First-principles data

formula & symmetry & system & theory & result \\
\hline
MnAgIn2Te4 & I-42m & +1.5% biaxial strain in the (001) plane & GGA-PBEsol & lattice constant a 6.583 angstrom; c-axis lattice parameter 12.24 angstrom; ρ_calc 5.654 g/cm3; average nearest-neighbor distance ⟨d_NN⟩ 2.714 angstrom; smallest first-neighbour distance of indium 2.877 angstrom; largest In–ligand distance in the first coordination shell 2.877 angstrom \\
AgAl2Cu2Ir3 & Pmmm, #47 & - & GGA-PBEsol & density of states within about 0.2 eV of the Fermi energy 0.428 states/eV per atom; isotropic shear modulus μ (Hill approximation) 84.88 GPa; VRH Young's modulus 225.6 GPa; ν_H 0.329; polycrystalline longitudinal sound velocity 4.977 km s⁻¹; aggregate shear-wave velocity V_S 2.514 km s⁻¹ \\